Relaxed structures from a DFT study of these cases:
- W on Zn's site with added H near the interface of amorphous Al2O3 on amorphous InGaZn4O7
- W on Zn's site near the interface of amorphous Al2O3 on amorphous InGaZn4O7

They can include metastable forms and reference structures, such as a clean host or a free molecule. Learned potentials proposed many of the starting structures, and made any amorphous part.

A periodic cell (Al52Ga11HIn11O155WZn43, charge +2, net moment 1 μB), relaxed in HSE06:
274
Lattice="11 0 0 0 11 0 0 0 25.5228" pbc="T T T"
Al 3.639 1.361 0.02
Zn 3.596 4.408 0.028
Zn 0.574 1.366 0.143
O 5.55 3.928 0.158
O 8.564 7.756 0.172
Al 10.698 4.604 0.33
Zn 2.271 6.963 0.33
Zn 10.526 7.908 0.402
Zn 5.107 8.656 0.352
Ga 6.664 0.503 0.491
In 7.574 5.834 0.635
O 7.007 9.732 0.572
O 3.218 8.845 0.759
Zn 8.638 2.324 1.38
O 3.009 5.616 1.426
O 6.033 7.211 1.414
O 3.967 1.88 1.684
O 10.45 1.578 1.801
O 7.79 4.007 2.043
O 6.889 1.379 2.094
O 10.865 4.489 2.124
O 0.881 7.603 2.093
In 7.753 8.458 2.103
In 5.747 3.206 2.223
Zn 4.475 6.542 2.349
Zn 1.372 5.708 2.553
O 8.71 6.624 2.592
Zn 2.366 8.895 2.572
Zn 10.682 10.909 2.732
Ga 3.069 0.972 3.023
O 9.537 9.37 2.955
O 1.68 10.697 3.007
Zn 0.346 2.8 3.144
O 4.904 4.883 3.264
Zn 10.469 7.673 3.481
In 8.963 4.823 3.617
O 3.797 7.919 3.605
O 6.969 9.598 3.63
O 4.405 0.015 3.835
Zn 6.323 0.652 3.828
O 2.185 2.435 3.821
O 5.525 2.549 4.347
O 1.962 5.441 4.442
Zn 5.274 8.986 4.375
In 3.492 3.865 4.555
Ga 8.651 10.005 4.598
O 10.223 3.397 4.698
O 10.281 0.173 4.763
Zn 5.797 5.707 4.779
O 0.942 8.402 4.833
Zn 2.605 7.29 5.034
Zn 1.069 10.361 5.005
O 9.968 6.328 5.052
O 7.671 0.432 5.344
O 7.599 4.989 5.271
O 6.38 7.362 5.486
Zn 4.258 0.48 5.713
In 0.391 4.842 5.745
O 8.916 8.653 5.844
Zn 9.392 1.56 5.887
Ga 8.147 6.849 5.879
O 4.645 4.654 6.051
O 2.377 0.228 6.17
In 6.432 3.23 6.162
O 5.075 9.722 6.184
In 10.779 7.964 6.536
O 1.74 3.593 6.767
O 3.215 7.681 6.833
Zn 1.454 1.694 6.885
Zn 6.623 10.79 6.881
O 5.352 1.463 7.026
Zn 5.245 8.021 7.06
O 8.163 2.44 7.151
Zn 2.768 9.579 7.342
O 0.523 6.174 7.448
O 10.691 1.461 7.586
O 0.792 9.344 7.625
O 8.675 6.831 7.728
Zn 4.653 5.112 7.941
O 6.215 4.016 8.203
Zn 2.26 6.827 8.264
O 5.635 6.768 8.445
Zn 4.164 1.206 8.546
Zn 9.669 2.821 8.524
O 6.874 9.828 8.515
Ga 1.91 3.835 8.608
Zn 0.038 10.814 8.566
Zn 6.932 2.291 8.745
Zn 7.3 5.592 8.755
O 3.826 10.304 8.819
Zn 10.248 5.705 8.967
In 8.292 8.463 9.033
O 2.58 2.183 9.062
O 3.097 5.142 9.11
O 8.776 4.428 9.333
O 0.374 4.045 9.559
O 9.525 10.03 9.676
O 5.627 1.392 9.932
O 2.279 7.708 9.948
O 8.572 1.95 10.101
Zn 5.684 10.28 10.051
O 1.164 10.973 10.212
Zn 5.546 7.379 10.261
O 10.383 6.994 10.42
O 7.545 7.126 10.433
In 2.844 9.609 10.526
Ga 8.513 0.232 10.733
Ga 8.393 3.62 11.008
In 2.087 1.712 11.064
Zn 3.451 5.153 11.132
Ga 1.033 7.204 11.162
O 4.742 8.901 11.16
Zn 10.876 9.961 11.241
Ga 5.372 2.42 11.401
O 6.612 3.779 11.367
O 7.097 10.402 11.429
Zn 0.263 4.385 11.559
O 3.731 3.243 11.729
O 4.922 6.261 11.717
O 3.373 0.23 11.75
Zn 8.933 6.838 11.786
O 9.384 4.842 11.995
O 0.491 2.522 12.122
O 1.694 5.708 12.095
O 9.617 0.026 12.229
O 0.889 8.701 12.176
Zn 6.24 5.204 12.637
Zn 4.774 7.901 12.893
Ga 10.105 1.592 13.035
Zn 7.655 9.55 13.027
O 8.471 2.458 13.072
O 5.4 1.588 13.164
H 4.699 4.738 13.227
Al 3.946 0.48 13.348
O 8.875 8.016 13.446
O 2.983 1.849 13.819
Zn 10.835 8.415 13.826
Zn 8.97 4.42 13.896
O 3.117 7.529 13.861
Al 2.099 6.069 13.978
W 4.307 3.319 14.06
O 7.463 5.652 14.095
O 6.301 8.443 14.11
O 2.575 4.335 14.226
Ga 7.166 1.818 14.269
Zn 1.26 2.703 14.257
O 4.142 10.073 14.394
O 0.052 1.136 14.468
O 0.506 6.713 14.463
O 6.248 3.39 14.614
O 10.604 3.868 14.558
O 7.145 10.87 14.6
O 1.194 9.597 14.822
Al 7.636 7.345 14.904
Al 2.813 8.904 14.937
Al 5.745 9.836 15.288
O 4.607 4.92 15.446
Al 6.415 4.945 15.639
Al 0.263 10.875 15.615
O 4.067 2.688 15.93
O 8.024 1.76 15.954
O 9.614 10.15 15.959
O 2.248 6 16.122
O 6.482 6.65 16.134
Al 8.085 0.03 16.194
Al 3.02 4.244 16.225
Al 0.57 6.661 16.218
O 8.949 7.41 16.243
O 1.5 3.208 16.339
Al 10.833 3.855 16.262
O 5.337 0.161 16.617
O 3.2 8.459 16.591
O 7.804 4.397 16.7
O 6.626 9.096 16.672
O 10.525 5.466 16.908
O 0.859 0.477 17.074
O 0.413 8.209 17.094
Al 9.717 8.766 17.081
Al 4.803 1.746 17.19
O 9.974 2.884 17.349
Al 8.105 2.717 17.489
Al 8.804 5.668 17.52
Al 3.409 6.455 17.514
Al 1.57 1.929 17.617
Al 6.383 7.52 17.714
O 7.739 0.018 17.918
Al 1.976 8.747 17.863
O 3.256 1.514 18.043
O 6.162 2.599 18.039
O 3.237 4.659 17.955
Al 6.107 10.303 18.052
O 4.981 6.556 18.334
O 7.716 6.656 18.547
O 2.363 7.233 18.647
O 9.533 9.45 18.703
O 2.281 10.071 18.918
O 1.137 2.949 18.995
O 5.802 8.834 18.988
O 8.764 1.992 19.128
O 9.18 4.666 19.082
Al 10.206 3.15 19.167
Al 8.966 0.212 19.295
O 5.17 0.272 19.354
Al 3.384 0.378 19.363
Al 2.557 4.164 19.536
Al 5.785 3.139 19.681
O 6.458 4.741 20.03
Al 5.196 5.969 20.011
O 3.994 3.099 20.128
O 1.163 5.311 20.057
Al 8.147 5.678 20.123
Al 10.023 8.56 20.115
O 0.745 8.447 20.205
O 10.697 0.301 20.289
Al 2.005 6.986 20.361
O 9.297 7.063 20.452
Al 1.202 10.177 20.484
O 3.591 5.592 20.608
Al 5.014 8.668 20.568
O 7.802 10.807 20.604
Al 6.178 0.395 20.936
O 2.46 0.453 20.855
O 10.531 3.079 20.985
O 3.302 8.351 20.986
O 5.997 2.135 21.132
O 5.859 7.192 21.137
Al 0.59 4.409 21.431
O 5.301 10.017 21.636
Al 10.77 1.471 21.699
O 9.571 9.223 21.697
Al 4.356 2.646 21.851
O 2.197 3.809 22.035
O 8.389 5.574 22.009
O 1.846 6.642 22.143
Al 9.04 7.308 22.192
Al 8.444 10.505 22.263
O 0.964 10.119 22.409
Al 3.306 5.351 22.493
Al 2.373 0.362 22.633
O 9.264 1.15 22.555
O 4.016 1.171 22.774
O 4.738 4.106 22.817
Al 2.992 8.084 22.75
O 6.843 0.361 22.963
O 1.092 1.662 22.959
O 10.803 4.855 22.969
Al 5.992 7.24 23.049
O 7.643 7.967 22.985
O 4.234 6.846 23.136
Al 8.974 4.613 23.326
O 10.442 7.507 23.288
O 7.575 3.413 23.396
Al 10.626 9.327 23.388
Al 5.078 10.576 23.378
Al 7.91 1.696 23.537
O 3.282 9.864 23.486
Al 0.828 6.371 23.653
Al 1.676 3.306 23.767
O 8.967 9.965 23.929
Al 6.067 4.252 23.988
O 2.312 5.119 24.09
O 5.772 8.888 24.071
O 6.554 5.913 24.193
O 1.948 7.888 24.208
Al 7.705 8.89 24.549
O 3.044 2.755 24.752
Al 2.13 9.582 24.994
O 5.066 0.417 25.081
O 0.424 3.2 25.097
O 9.09 4.761 25.115
O 0.31 9.547 25.102
O 8.015 1.492 25.257
O 0.368 6.165 25.426
O 2.193 0.337 25.47

A periodic cell (Al52Ga11HIn11O155WZn43, charge +2, net moment 1 μB), relaxed in HSE06:
274
Lattice="11 0 0 0 11 0 0 0 25.5228" pbc="T T T"
Al 3.638 1.362 0.04
Zn 3.589 4.413 0.032
Zn 0.578 1.372 0.163
O 5.546 3.928 0.159
O 8.563 7.749 0.163
Al 10.703 4.601 0.333
Zn 2.247 6.987 0.369
Zn 10.521 7.918 0.402
Zn 5.107 8.651 0.359
Ga 6.666 0.501 0.497
In 7.576 5.825 0.643
O 7.011 9.731 0.565
O 3.22 8.854 0.77
Zn 8.633 2.325 1.391
O 2.999 5.617 1.429
O 6.029 7.202 1.41
O 3.954 1.887 1.702
O 10.446 1.583 1.807
O 6.88 1.38 2.098
O 7.785 4.006 2.054
O 10.867 4.488 2.126
O 0.883 7.609 2.09
In 7.751 8.452 2.095
In 5.74 3.209 2.23
Zn 4.467 6.544 2.353
Zn 1.365 5.71 2.568
O 8.709 6.621 2.584
Zn 2.373 8.903 2.591
Zn 10.693 10.909 2.735
O 9.535 9.373 2.927
Ga 3.059 0.97 3.044
O 1.676 10.692 3.027
Zn 0.335 2.803 3.154
O 4.894 4.887 3.266
Zn 10.464 7.681 3.49
In 8.953 4.831 3.633
O 3.792 7.915 3.618
O 6.955 9.593 3.609
O 4.394 0.012 3.848
Zn 6.301 0.648 3.829
O 2.168 2.428 3.848
O 5.507 2.554 4.345
Zn 5.283 8.967 4.397
O 1.953 5.444 4.452
In 3.479 3.868 4.556
Ga 8.638 10.011 4.564
O 10.215 3.395 4.708
O 10.273 0.172 4.751
Zn 5.77 5.719 4.787
O 0.916 8.38 4.843
Zn 1.042 10.33 5.046
O 9.959 6.312 5.052
Zn 2.594 7.299 5.052
O 7.657 0.424 5.327
O 7.579 5.011 5.274
O 6.345 7.37 5.504
Zn 4.249 0.455 5.735
In 0.381 4.853 5.76
O 8.906 8.641 5.774
Zn 9.368 1.562 5.854
Ga 8.117 6.871 5.882
O 4.622 4.663 6.053
O 2.366 0.225 6.181
In 6.409 3.24 6.151
O 5.093 9.727 6.195
In 10.733 7.955 6.554
Zn 1.406 1.716 6.769
O 1.743 3.599 6.768
O 3.192 7.71 6.849
Zn 6.639 10.784 6.89
O 5.342 1.458 7.039
O 8.129 2.422 7.115
Zn 5.224 8.046 7.103
Zn 2.706 9.585 7.413
O 0.508 6.184 7.466
O 10.682 1.487 7.553
O 0.725 9.401 7.568
O 8.674 6.904 7.725
Zn 4.639 5.106 7.949
O 6.207 4.019 8.186
Zn 2.262 6.816 8.269
Zn 4.129 1.184 8.544
Zn 9.63 2.838 8.455
O 5.604 6.769 8.464
O 6.864 9.819 8.53
Ga 1.907 3.824 8.614
Zn 0.017 10.854 8.569
Zn 6.875 2.259 8.699
Zn 7.277 5.631 8.722
O 3.785 10.297 8.875
Zn 10.242 5.744 9.009
O 2.621 2.224 9.138
O 3.088 5.144 9.12
In 8.294 8.477 9.125
O 8.769 4.462 9.213
O 0.366 4.056 9.54
O 9.516 10.076 9.689
O 5.584 1.405 9.927
O 2.215 7.739 9.923
O 8.524 1.98 10.047
Zn 5.666 10.278 10.064
O 1.16 10.984 10.201
Zn 5.542 7.349 10.303
O 10.291 7.022 10.492
O 7.525 7.109 10.459
In 2.82 9.608 10.624
Ga 8.488 0.283 10.737
Ga 8.349 3.679 10.874
In 2.068 1.693 11.082
Zn 3.447 5.169 11.139
Ga 0.973 7.235 11.14
O 4.729 8.896 11.175
O 6.586 3.858 11.3
Zn 10.858 10.007 11.255
Ga 5.359 2.496 11.352
O 7.089 10.419 11.427
Zn 0.283 4.349 11.518
O 3.729 3.298 11.847
O 4.907 6.245 11.771
O 3.307 0.245 11.887
O 9.432 4.721 11.896
Zn 8.815 6.797 11.951
O 1.675 5.734 12.068
O 0.961 8.762 12.14
O 9.611 0.096 12.214
O 0.507 2.511 12.175
Zn 6.254 5.207 12.712
Zn 4.816 7.916 12.91
Ga 10.026 1.636 13.105
O 5.404 1.694 13.071
Zn 7.681 9.682 13.077
O 8.377 2.421 13.194
Al 3.979 0.547 13.454
H 4.631 4.929 13.541
O 8.96 8.268 13.509
O 7.803 5.976 13.629
Zn 8.914 4.364 13.792
Zn 10.879 8.514 13.8
Al 2.071 6.114 13.877
O 3.137 7.536 13.872
O 3.004 1.882 14.039
W 4.375 3.328 14.099
O 6.322 8.448 14.12
Zn 1.253 2.724 14.158
O 2.618 4.405 14.276
Ga 6.98 1.915 14.414
O 6.427 3.813 14.364
O 0.488 6.745 14.4
O 4.178 10.077 14.425
O 0.04 1.15 14.491
O 10.577 3.854 14.52
O 7.109 10.882 14.687
Al 7.703 7.353 14.82
O 1.237 9.615 14.845
Al 2.854 8.916 14.949
Al 5.773 9.77 15.345
O 5.162 2.046 15.412
Al 0.288 10.889 15.622
O 4.538 4.396 15.854
Al 6.31 4.775 15.906
O 8.019 1.798 15.998
O 6.492 6.504 15.982
O 9.639 10.171 15.983
O 2.207 6.112 16.127
Al 8.128 0.071 16.186
Al 10.807 3.803 16.214
Al 2.788 4.426 16.241
Al 0.485 6.701 16.151
O 8.988 7.361 16.241
O 1.516 3.191 16.304
O 3.219 8.443 16.612
O 6.697 8.948 16.692
O 7.8 4.349 16.791
O 5.277 10.893 16.756
O 10.549 5.422 16.866
O 0.896 0.485 17.079
Al 4.976 1.588 17.094
O 0.402 8.218 17.092
Al 9.697 8.766 17.078
O 10.006 2.856 17.363
Al 8.136 2.683 17.549
Al 8.855 5.636 17.522
Al 3.37 6.532 17.546
Al 1.617 1.935 17.597
Al 6.404 7.424 17.646
O 3.361 1.564 17.877
Al 1.965 8.786 17.852
O 7.742 10.99 17.908
O 6.189 2.554 18.04
O 3.079 4.74 17.969
Al 6.157 10.173 18.113
O 5.003 6.458 18.25
O 7.724 6.602 18.51
O 2.385 7.315 18.698
O 9.529 9.444 18.706
O 2.291 10.127 18.884
O 1.181 2.92 18.995
O 5.796 8.723 19.014
O 8.789 1.975 19.148
O 9.23 4.656 19.091
Al 10.252 3.129 19.175
Al 8.974 0.194 19.3
Al 3.419 0.435 19.297
O 5.19 0.228 19.376
Al 2.543 4.184 19.564
Al 5.777 3.113 19.666
O 6.465 4.717 20
Al 5.207 5.953 19.987
O 3.987 3.081 20.099
O 1.145 5.329 20.074
Al 8.164 5.656 20.116
Al 10.03 8.567 20.119
O 0.75 8.475 20.204
O 10.704 0.304 20.278
Al 1.992 7.012 20.384
O 9.279 7.075 20.436
Al 1.224 10.206 20.457
O 3.599 5.586 20.595
Al 5.011 8.649 20.596
O 7.798 10.797 20.602
O 2.489 0.486 20.815
Al 6.173 0.384 20.956
O 10.559 3.067 20.985
O 3.299 8.359 21.013
O 5.994 2.129 21.124
O 5.851 7.156 21.144
Al 0.585 4.416 21.446
Al 10.784 1.459 21.704
O 9.575 9.228 21.696
O 5.322 9.99 21.661
Al 4.355 2.642 21.839
O 2.206 3.812 22.02
O 8.405 5.564 21.996
O 1.854 6.641 22.154
Al 9.041 7.305 22.184
Al 8.443 10.503 22.264
O 0.972 10.143 22.384
Al 3.313 5.35 22.494
Al 2.392 0.366 22.602
O 9.272 1.145 22.553
O 4.032 1.164 22.76
O 4.742 4.101 22.805
Al 3 8.083 22.774
O 6.848 0.365 22.962
O 1.114 1.665 22.952
O 10.8 4.853 22.979
O 7.644 7.961 22.978
O 4.238 6.839 23.147
Al 5.997 7.224 23.052
Al 8.969 4.613 23.334
O 10.453 7.508 23.271
O 7.576 3.406 23.394
Al 10.634 9.332 23.373
Al 5.081 10.569 23.392
Al 7.92 1.692 23.543
O 3.28 9.871 23.495
Al 0.835 6.37 23.663
Al 1.689 3.3 23.767
O 8.968 9.96 23.924
Al 6.065 4.241 23.989
O 2.312 5.108 24.085
O 5.774 8.877 24.078
O 6.571 5.898 24.185
O 1.954 7.887 24.223
Al 7.705 8.885 24.546
O 3.06 2.75 24.747
Al 2.132 9.592 25.004
O 5.064 0.419 25.088
O 0.435 3.199 25.097
O 9.091 4.75 25.122
O 0.312 9.552 25.085
O 8.018 1.49 25.263
O 0.362 6.168 25.427
O 2.192 0.34 25.502

A periodic cell (Al52Ga11HIn11O155WZn43, charge +1), relaxed in HSE06:
274
Lattice="11 0 0 0 11 0 0 0 25.5228" pbc="T T T"
Al 3.634 1.355 0.03
Zn 3.586 4.403 0.04
Zn 0.559 1.345 0.158
O 5.529 3.898 0.164
O 8.566 7.766 0.174
Al 10.702 4.591 0.328
Zn 2.255 6.981 0.35
Zn 10.524 7.914 0.4
Zn 5.1 8.649 0.364
Ga 6.655 0.51 0.505
O 7.017 9.743 0.569
In 7.581 5.836 0.656
O 3.214 8.853 0.767
Zn 8.61 2.327 1.4
O 2.994 5.621 1.418
O 6.012 7.21 1.424
O 3.958 1.867 1.691
O 10.421 1.569 1.793
O 7.752 4.006 2.046
O 6.869 1.377 2.108
O 10.86 4.483 2.111
O 0.864 7.61 2.078
In 7.731 8.459 2.104
In 5.707 3.205 2.253
Zn 4.454 6.535 2.368
Zn 1.354 5.705 2.546
O 8.669 6.604 2.563
Zn 2.353 8.908 2.578
Zn 10.652 10.904 2.734
O 9.51 9.356 2.942
Ga 3.037 0.969 3.025
O 1.645 10.693 3.006
Zn 0.305 2.795 3.139
O 4.825 4.87 3.289
Zn 10.446 7.668 3.476
In 8.898 4.825 3.633
O 3.768 7.924 3.608
O 6.936 9.6 3.623
O 4.363 0.013 3.844
O 2.146 2.438 3.784
Zn 6.273 0.667 3.856
O 5.525 2.555 4.342
O 1.916 5.466 4.432
Zn 5.269 8.951 4.405
In 3.393 3.858 4.622
Ga 8.611 10.009 4.588
O 10.228 0.169 4.743
O 10.153 3.389 4.666
Zn 5.72 5.691 4.797
O 0.872 8.389 4.829
O 9.912 6.318 5.024
Zn 2.554 7.316 5.031
Zn 1 10.342 5.016
O 7.539 5.013 5.277
O 7.642 0.431 5.355
O 6.284 7.351 5.511
Zn 4.168 0.397 5.734
In 0.332 4.827 5.708
O 8.843 8.635 5.809
Zn 9.341 1.56 5.901
Ga 8.056 6.853 5.89
O 4.599 4.637 6.075
O 2.299 0.158 6.191
In 6.371 3.222 6.185
O 5.087 9.717 6.195
In 10.693 7.923 6.526
O 1.723 3.556 6.618
O 3.138 7.74 6.823
Zn 6.59 10.812 6.893
O 5.29 1.447 6.973
Zn 1.393 1.628 6.975
Zn 5.161 8.042 7.117
O 8.111 2.479 7.15
O 0.464 6.139 7.405
Zn 2.596 9.574 7.464
O 10.575 1.446 7.567
O 0.621 9.334 7.629
O 8.619 6.858 7.726
Zn 4.612 5.12 7.968
O 6.16 4.026 8.235
Zn 2.212 6.785 8.211
Zn 4.131 1.209 8.501
Zn 9.626 2.875 8.548
Ga 1.899 3.817 8.474
O 5.547 6.787 8.507
O 6.797 9.807 8.524
Zn 10.849 10.796 8.581
O 2.417 2.061 8.758
Zn 6.94 2.337 8.787
Zn 7.232 5.611 8.843
Zn 10.163 5.695 8.934
O 3.732 10.315 8.893
O 3.012 5.133 9.027
In 8.256 8.483 9.054
O 0.32 3.961 9.393
O 8.697 4.462 9.41
O 9.361 10.096 9.786
O 5.586 1.385 9.877
O 2.373 7.681 9.871
Zn 5.576 10.281 9.956
O 8.49 2.042 10.104
O 1.017 10.921 10.133
O 10.421 7.062 10.281
Zn 5.446 7.359 10.347
O 7.47 7.155 10.429
In 2.733 9.595 10.632
In 1.924 1.671 10.824
Ga 8.62 0.424 10.891
O 3.482 3.179 11.109
Ga 1.066 7.217 11.052
Ga 5.177 2.556 11.243
Ga 8.348 3.632 11.192
O 4.75 8.983 11.227
Zn 3.411 5.106 11.259
Zn 0.319 4.415 11.357
Zn 10.752 9.913 11.369
O 6.521 3.829 11.487
O 7.081 10.664 11.629
Zn 8.945 6.945 11.716
O 2.959 0.224 11.919
O 9.515 4.91 11.89
O 4.89 6.225 11.871
O 1.664 5.741 12.05
O 1.165 8.768 12.014
H 6.499 0.329 12.063
O 0.712 2.698 12.137
O 9.84 0.387 12.234
O 9.409 8.652 12.641
O 5.306 1.355 12.748
Zn 6.412 5.406 12.732
O 8.529 2.52 12.947
Zn 4.737 7.928 12.961
Ga 10.291 1.979 13.178
Zn 7.878 9.612 13.181
Al 3.889 0.38 13.324
O 7.968 6.274 13.628
Zn 0.058 8.586 13.686
Zn 9.63 5.269 13.834
O 3.034 7.514 13.873
Al 2.015 6.041 14.007
Zn 1.72 2.785 14.117
O 6.414 8.473 14.107
W 5.042 2.839 14.201
O 2.799 4.435 14.212
O 0.223 6.686 14.207
O 3.447 1.72 14.34
Ga 7.357 2.034 14.324
O 0.444 1.251 14.367
O 10.562 3.744 14.429
O 5.942 4.446 14.406
O 4.218 9.965 14.359
O 7.288 10.828 14.672
O 1.291 9.616 14.85
Al 7.597 7.386 14.981
Al 2.878 8.854 14.988
Al 5.812 9.878 15.294
Al 0.463 0.025 15.562
O 9.075 7.893 15.831
O 1.81 5.989 15.946
O 8.233 1.852 15.957
Al 0.224 6.751 16.025
O 9.82 10.412 15.982
Al 8.248 0.145 16.149
O 4.549 3.272 16.135
Al 10.862 3.865 16.132
Al 2.994 4.491 16.103
Al 5.935 4.984 16.143
O 4.347 5.761 16.081
O 1.565 3.279 16.259
O 6.809 6.522 16.256
O 5.375 0.203 16.59
O 10.135 5.497 16.59
O 3.217 8.401 16.633
O 6.394 8.974 16.712
O 7.46 4.242 16.935
Al 9.81 8.962 17.002
O 0.975 0.586 17.063
Al 4.907 1.824 17.134
O 0.393 8.188 17.08
O 9.987 3.047 17.342
Al 1.68 2.046 17.546
Al 3.558 6.493 17.493
Al 8.104 2.648 17.566
Al 8.643 5.394 17.598
Al 6.461 7.519 17.828
O 7.776 10.935 17.828
O 3.35 1.566 17.949
O 3.094 4.738 17.936
Al 1.964 8.659 17.872
Al 6.104 10.271 18.024
O 6.243 2.419 18.187
O 5.089 6.558 18.47
O 7.831 6.633 18.576
O 2.458 7.207 18.668
O 9.568 9.438 18.694
O 2.263 10.059 18.853
O 1.179 2.943 18.976
O 8.885 1.901 19.069
Al 10.284 3.109 19.149
O 5.981 8.838 19.097
O 9.177 4.584 19.152
Al 8.997 0.143 19.281
O 5.137 0.184 19.344
Al 3.369 0.375 19.265
Al 2.551 4.196 19.502
Al 5.792 3.117 19.733
O 3.999 3.127 20.114
O 6.492 4.713 20.078
O 1.165 5.303 20.081
Al 5.225 5.939 20.116
Al 10.053 8.514 20.096
Al 8.198 5.655 20.186
O 0.778 8.426 20.166
O 10.713 0.265 20.29
Al 2.054 6.965 20.364
Al 1.223 10.163 20.439
O 9.365 7.014 20.492
Al 5.062 8.651 20.598
O 7.8 10.824 20.585
O 3.599 5.59 20.653
O 2.484 0.44 20.801
Al 6.151 0.363 20.898
O 10.575 3.043 20.971
O 3.34 8.341 20.999
O 5.958 2.092 21.158
O 5.886 7.172 21.21
Al 0.609 4.382 21.444
Al 10.782 1.438 21.692
O 9.561 9.205 21.668
O 5.322 10.002 21.666
Al 4.304 2.646 21.853
O 8.386 5.575 22.047
O 2.219 3.776 22.054
O 1.858 6.642 22.153
Al 9.051 7.315 22.213
Al 8.443 10.501 22.248
O 0.983 10.093 22.374
O 9.268 1.145 22.544
Al 3.309 5.344 22.523
Al 2.385 0.338 22.59
O 3.999 1.163 22.773
O 4.743 4.097 22.823
Al 3.003 8.078 22.762
O 1.103 1.629 22.948
O 6.862 0.338 22.989
O 10.805 4.837 22.968
O 7.654 7.958 23.016
Al 5.999 7.231 23.098
O 4.236 6.836 23.176
Al 8.977 4.599 23.348
O 10.459 7.51 23.292
O 7.578 3.397 23.402
Al 10.644 9.326 23.375
Al 5.09 10.576 23.39
Al 7.918 1.678 23.547
O 3.285 9.861 23.49
Al 0.837 6.365 23.658
Al 1.676 3.278 23.776
O 8.989 9.961 23.909
Al 6.065 4.23 24.007
O 2.3 5.104 24.095
O 5.773 8.88 24.09
O 6.557 5.892 24.224
O 1.951 7.887 24.217
Al 7.718 8.907 24.558
O 3.043 2.747 24.759
Al 2.135 9.588 24.997
O 5.062 0.418 25.084
O 0.414 3.177 25.089
O 9.089 4.749 25.127
O 0.316 9.556 25.087
O 8.017 1.488 25.269
O 0.36 6.159 25.421
O 2.189 0.334 25.497
